Within HSE, the S_i× defect in strontium calcium yttrium sulfide (SrCaY4S8) in No. 160 (vs. pure elements, 28 atoms/cell) is found to have a defect formation enthalpy ΔH_f of 0.55 eV.
The Si_Ag× defect (site 4 of 4) in calcium silver aluminum silicide (CaAg4Al8Si) in No. 99 (vs. pure elements, 28 atoms/cell) was studied in LAK (remark: doubtful: it includes the strain energy of another functional's geometry), where its defect formation enthalpy ΔH_f equals -0.01 eV.